Calculated properties

Compound & Symmetry & Functional & Result \\
\hline
GdScTa2B6 & Amm2 & r²SCAN & max. atomic moment 7.03 Bohr magnetons; volume magnetization μ0M 0.00 T; unsigned degree of spin polarisation at EF 0.0 %; magnetic energy difference ΔE = E_other − EFM (lowest-energy other order) -6 meV per magnetic atom \\
monoclinic CrNaCl3 & C2/c & r2SCAN+U & magnetic moment per atom 0.80 μ_B/atom \\
triclinic Au2PbCl4 & P-1 & HSE & calculated minimum direct band gap 2.80 eV; density 5.70 g/cm^3 \\
triclinic TaSrBa2O6 & P1 & GGA-PBEsol & magnetic moment per atom 0.00 μ_B/atom \\
cubic TaHfBa2O6 & Fm-3m & r²SCAN & formation enthalpy -3.40 eV atom⁻¹ \\
Cu3BeI5 & C222 & r2SCAN+rVV10 & magnetic moment per atom 0.00 μ_B/atom \\
orthorhombic PtCs4I2 & Pbam & GGA-PBE & magnetic moment per atom 0.00 μ_B/atom \\
tetragonal Mn2ZrN & P4/mmm & r2SCAN+rVV10 & formation enthalpy -0.96 eV atom⁻¹ \\
orthorhombic TaNiLiO4 & Imma & r2SCAN+U & magnetic moment per atom 0.00 μ_B/atom \\
rhombohedral Sc2LiKSe4 & R-3m & r2SCAN+rVV10 & magnetic moment per atom 0.00 μ_B/atom \\
tetragonal CrSbO4 & I4_1md & r²SCAN & max. atomic moment 2.38 Bohr magnetons; volume magnetization μ0M 0.00 T; magnetic energy difference ΔE = E_other − EFM (lowest-energy other order) -13.7 meV per magnetic atom \\
CsMn2F5 & Pmmm & r²SCAN & magnetic moment per atom 0.00 μ_B/atom \\
wolframite-type NbGaO4 & - & PBEsol, quasi-harmonic to first order & PBEsol coefficient of linear thermal expansion (CLTE) at 300 K, averaged over the three axes 5.7 ppm/°C; average linear thermal expansion coefficient from 300 to 1000 K calculated with PBEsol 7.1 ppm/°C; mode-averaged Grüneisen parameter at 300 K calculated with the PBEsol functional 1.16 \\
trigonal GaBaSiH & P3m1 & DD-RSH-CAM with spin-orbit coupling & calculated bandgap energy 0.95 eV \\
rhombohedral ZnCN2 & R-3m & GGA-PBE & density 3.98 g/cm^3; E_hull (compound itself excluded from the hull) 94 meV/atom; cohesive energy of the solid 4.84 eV atom⁻¹ \\
trigonal IrFeBr6 & P-31c & r2SCAN+U+rVV10 & magnetic moment per atom 0.00 μ_B/atom \\